Computed values

1. rock-salt RbBr [Fm-3m], at 1.5 GPa: DFT (PBE) bulk elastic modulus 19 GPa; vs measured: RbBr (Fm-3m) at ambient pressure: bulk modulus = 13 GPa (polycrystal, 298 K)
2. dolomite CaMgC2O6 [R-3], at 8 GPa: DFT (PBEsol) bulk elastic modulus 133 GPa; vs measured: CaMgC2O6 (dolomite, R-3) at ambient pressure: bulk modulus = 94.9 GPa (isotropic polycrystal average)
3. B2 HfOs: AM05 bulk elastic modulus 245 GPa
4. AlLi2Ti [Fm-3m]: optB88-vdW bulk elastic modulus 59 GPa
5. antifluorite GeMg2 [Fm-3m], pressurized to 3 GPa: DFT (PBEsol) bulk elastic modulus 65 GPa; vs measured: GeMg2 (Fm-3m) at ambient pressure: bulk modulus = 54.6 GPa (Voigt average from measured stiffnesses)
6. GeMgN2 [R-3m]: DFT (PBEsol) bulk elastic modulus 199 GPa
7. ZrNbC2 [P4/nmm], 2 + 2 superlattice: DFT (PBEsol) bulk elastic modulus 275 GPa
8. marcasite-type OsP2: DFT (PBEsol) bulk elastic modulus 230 GPa
9. IrPtNiAl3 [P4mm]: SevenNet-l3i5 (machine-learned potential) bulk elastic modulus 188 GPa
10. Al5CuTaW [P4/mmm]: MACE-MPA-0 (machine-learned potential) bulk elastic modulus 168 GPa
11. BGaNP [P3m1]: DFT (PBEsol) bulk elastic modulus 167 GPa
12. TiCuCoAl [P4mm]: PET-OMat-S (machine-learned potential) bulk elastic modulus 137 GPa